Calculated properties

Q: What does optB88-vdW give for Cr on the Mo site (Cr_{Mo}) (site 2 of 3) in Mo3VSe3Te5 in P3m1, No. 156 (1-in-9 replacement) (remark: doubtful: it includes the strain energy of another functional's geometry)?
A: The energy of substitution is 0.76 eV.

Task: estimate the GGA-PBEsol result for Cl on the Se site (Cl_{Se}) (site 2 of 3) in ordered RbSbS0.5Se1.5 in P1, No. 1 (1-in-12 replacement).
Answer: energy of substitution -0.59 eV

Task: estimate the PET-OMat-S (machine-learned potential) result for Ga on the Al site (Ga_{Al}) (next to 6 Al, 4 Ni and 4 Ru) in RuRhNiAl3 in P4mm, No. 99 (1-in-12 replacement).
Answer: energy of substitution 0.69 eV

Q: What does PET-OMat-S (machine-learned potential) give for Y substituting for Sr in Sr2AuBiO6 in C2/m (1 in 10)?
A: The energy of substitution is -2.17 eV.

Q: What does HSE06 give for Ga on the Al site (Ga_{Al}) (next to 3 C) in Al6C3N2 in R-3m, No. 166 (1-in-24 replacement)?
A: The energy of substitution is 1.29 eV.

Task: estimate the LDA result for B substituting for Zn in pyrite-type ZnO2 (1 in 8) (remark: doubtful: it includes the strain energy of another functional's geometry).
Answer: energy of substitution 0.21 eV

Q: What does PET-OMat-S (machine-learned potential) give for Ni on the Cu site (Ni_{Cu}) (site 1 of 2) in LaCu6In6 in C2/m, No. 12 (1-in-12 replacement)?
A: The energy of substitution is -0.17 eV.

Task: estimate the r²SCAN result for Hg on the Zn site (Hg_{Zn}) in YScAgZn in F-43m, No. 216 (1-in-8 replacement).
Answer: energy of substitution -0.37 eV